DFT results

compound & symmetry & system & functional & remark & result \\
\hline
AlCu & C2/m & (001) surface, 4.3 Å film & GGA-PBE & - & specific surface energy 1.13 J m⁻² \\
AlBAs2 & P-4m2, tetragonal & substitutional Si impurity at the B site, 6.25% Si doping & GGA-PBEsol & - & calculated maximum gap around the Fermi energy 0.516 eV; calculated gap between the highest occupied and lowest unoccupied levels 0.000 eV \\
HfZr3O8 & I-42m & - & GGA-PBE & - & unit-cell parameter a 5.114 Å; length of lattice vector c 10.55 Å \\
CsCl-type YRh & - & - & GGA-PBE & doubtful: the k-mesh, or the interpolation on it, may be too coarse & density of electronic states g(E) within roughly 0.4 eV on either side of the Fermi level 0.521 states/eV per atom \\
Si2CGe & Pmc21 & (110) surface, 15.1 Å film & GGA-PBE & - & electron affinity (EA) 4.24 eV \\
InSbTe3 & R3m & sheet, 3 layers & PBE+D3(BJ) & - & average nearest-neighbor distance 2.973 Å; thickness between the outermost atoms 26.66 Å; mean interlayer spacing ⟨d⟩ 9.787 Å \\
L12 Ni3Fe(111) & Pm-3m, cubic & film 6.0 angstroms in thickness & WC & doubtful & spin polarisation near the Fermi level -52.53 % \\
CaMgSi (calcium magnesium silicide) & - & (010)-oriented slab, ca. 9 Å thick & GGA-PBE & - & electron affinity (EA) 3.12 eV \\
rutile-type zinc difluoride & - & substitutional Al impurity at the Zn site, 1 out of 8 & r²SCAN & - & unit-cell parameter a 4.719 Å; length of lattice vector c 3.136 Å; mean dopant-site bond length (CN = 6) 1.834 Å; per-atom volume change ΔV/V_0 0.489 % \\
Sc4Ir7Si6 & Im-3m, cubic & neutral missing Sc atom, 34 atoms per supercell & r²SCAN & - & density of electronic states g(E) within roughly 0.4 eV on either side of the Fermi level 0.448 states/eV per atom \\
C (carbon) & - & Ge on a lattice site in a sheet, 1 out of 32 & r2SCAN+D3(BJ) & - & electron affinity (EA) 4.25 eV \\
hexagonal germanium oxide(0001) & - & film 7.6 angstroms in thickness & PBE+D3 & - & specific surface energy 1.05 J m⁻² \\
HfZrSi2 & Pmc21 & (010) surface, 5.2 Å film & GGA-PBEsol & - & density of electronic states g(E) within roughly 0.2 eV on either side of the Fermi level 1.015 states/eV per atom \\
TaCu(10-10) & R-3m, rhombohedral & film 6.5 angstroms in thickness & GGA-PBE & - & specific surface energy 1.87 J m⁻² \\
MoZrS4 & P-6m2, hexagonal & substitutional Se impurity at the S site (next to 3 Mo), 1 out of 16 & rev-vdW-DF2 & doubtful: it includes the strain energy of another functional's geometry & substitutional energy 0.34 eV \\
YSc2N3(001) & Cmcm, orthorhombic & film 11.7 angstroms in thickness & BLYP & - & ionization energy 3.08 eV \\